Calculated properties

* scandium cobalt antimonide Sc4CoSb [C2/c]: PBEsol bulk modulus 66 GPa
* Ca-Mg-Y compound Ca2Mg3Y [P4/mmm]: PBEsol bulk modulus 31 GPa
* Ti-Cu-Rh-Pt compound Ti6CuRhPt4 [I4/mmm]: r²SCAN bulk modulus 197 GPa
* cesium rubidium gold sulfide CsRbAu2S4 [P4/m]: LDA bulk modulus 34 GPa
* As4 Ir4 Se1 Te3 [R3]: PBEsol bulk modulus 161 GPa
* Pt4Pd3Sb [I4/mmm]: PET-OMat-S (machine-learned potential) bulk modulus 184 GPa
* ordered Cr3Sn0.75Si0.25 [Fm-3]: MACE-MPA-0 (machine-learned potential) bulk modulus 170 GPa
* Ta-Nb-Mn compound TaNb2Mn3 [P4/mmm]: PBEsol bulk modulus 246 GPa
* Mg-Ir-Sn compound MgIrSn [P4/nmm]: r²SCAN bulk modulus 96 GPa
* ordered InSb0.25P0.75 [P-43m]: MACE-MPA-0 (machine-learned potential) bulk modulus 59 GPa
* hafnium molybdenum silicide Hf2MoSi2 [P4/mbm]: r²SCAN bulk modulus 183 GPa
* indium bismuth sulfide InBiS2 [P21/m]: PET-OMAD-S (machine-learned potential) bulk modulus 43 GPa